Computed values

When Al vacancy in InAlTe3 [Cc] is calculated with r²SCAN+rVV10 with HSE06 band edges, the unpaired electrons (charge +1) is 0.00, the unpaired electrons (charge 0) is 1, the unpaired electrons (charge -1) is 0.00, the unpaired electrons (charge -2) is 1 and the unpaired electrons (charge -3) is 0.00.
We ran r2SCAN on Ca2FePtO6 [P21/c] and found that its net moment is 0.00 μB per atom.